Computed values

V₃Pb [P6₃/mmc], in the V₃Sn lattice by DFT-r2SCAN => mean nearest-neighbour (NN) spacing 2.572 angstrom, mean distance d_avg of the 12 nearest atoms from the Pb site 2.852 angstrom
cubic perovskite barium zirconium oxide, shear strain of +2.25% between the [001] and [110] directions by DFT-PBE => mean nearest-neighbour (NN) spacing 2.282 angstrom, shortest Zr–neighbor distance in the first coordination shell 2.112 angstrom, longest Zr bond length in the first coordination shell 2.112 angstrom
K₂PdC₂ [P-3m1], in the Rb₂PdC₂ lattice by DFT-PBEsol => mean nearest-neighbour (NN) spacing 2.155 angstrom, mean distance d_avg of the 12 nearest atoms from the K site 3.489 angstrom
Tl₂SnSe₃ [P-1], in the K₂SnSe₃ lattice by DFT-PBEsol => mean nearest-neighbour (NN) spacing 2.747 angstrom, mean first-shell distance at the Tl site 3.643 angstrom